DFT results

| compound | space group | theory | Eb (hydrogenic donor) [meV] | effective Bohr radius of a hydrogenic donor [Å] | static dielectric constant for point-charge screening |
|---|---|---|---|---|---|
| HgAl2SiAs4 | #24 | r2SCAN+rVV10 | 7.1 | 72.5 | 14.0 |
| TlTiSbO6 | #149 | r2SCAN | 9.85 | 32.1 | 22.8 |
| CaGeN2 | #122 | r2SCAN | 25.3 | 19.9 | 14.4 |
| Zn2InGaSb2Te2 | #1 | r2SCAN+rVV10 | 4.7 | 111.0 | 13.9 |
| ZnGa2GeN4 | #111 | r2SCAN | 26.1 | 27.5 | 10.0 |
| MgHg4SeS4 | #4 | r2SCAN+rVV10 | 4.3 | 104.9 | 16.0 |
| monoclinic monocalcium gallate | - | r2SCAN | 60.3 | 10.9 | 11.1 |
| 4H-carborundum | - | r2SCAN | 53.8 | 13.4 | 10.0 |
| zinc-blende ZnS | - | r2SCAN | 40.0 | 21.1 | 8.5 |
| Ga3AsSe3 | #8 | r2SCAN+rVV10 | 14.8 | 43.7 | 11.1 |
| Ge5Si3 | #215 | r2SCAN | 8.3 | 62.8 | 13.8 |
| Mg3ZnIn8S16 | #10 | r2SCAN+rVV10 | 13.8 | 39.9 | 13.1 |
| CsBaBiTeO6 | P4/nmm | r2SCAN | 12.68 | 25.0 | 22.7 |
| c-trizirconium tetranitride | - | r2SCAN | 3.2 | 51.1 | 44.0 |